Computed values

Calculations on CH3C(O)CHCO/Cu(111) with rev-vdW-DF2 yield a smallest bond length between O of the adsorbate and Cu of the surface of 1.96 angstrom, a smallest bond length between C of the adsorbate and Cu of the surface of 2.12 angstrom, a maximum C–C bond distance in the adsorbate of 1.51 angstrom and a longest C-O bond length in the adsorbate of 1.29 angstrom.